r2SCAN+rVV10 predicts that As5Se8 in F-43m, #216 has a mean Bader basin volume (As) of 18.2 Å³ and a mean Bader basin volume (Se) of 30.5 Å³.
r²SCAN predicts that La5Pt2Al3 intermetallic in Cmcm, #63 has a mean Bader basin volume (La) of 27.3 Å³, a mean Bader basin volume (Pt) of 31.6 Å³ and a mean Bader basin volume (Al) of 24.4 Å³.
r²SCAN gives CuGa3 in P4/mmm a mean Bader basin volume (Cu) of 13.1 Å³ and a mean Bader basin volume (Ga) of 16.3 Å³.
r²SCAN gives YCoSn in C2/m a mean Bader basin volume (Y) of 16.6 Å³, a mean Bader basin volume (Co) of 18.0 Å³ and a mean Bader basin volume (Sn) of 27.8 Å³.